{"compound": "Rb3K2NpS6", "space_group": "C2/m, monoclinic", "method": "r²SCAN+rVV10", "electrons per atom (filled shells, Rb 4p)": 6.0, "band centre from the valence band top (filled shells, Rb 4p) [eV]": -10.30, "electrons per atom (filled shells, K 3p)": 6.0, "band centre from the valence band top (filled shells, K 3p) [eV]": -12.61, "electrons per atom (filled shells, Np 6d)": 3.0, "electrons per atom (filled shells, Np 5f)": 3.9}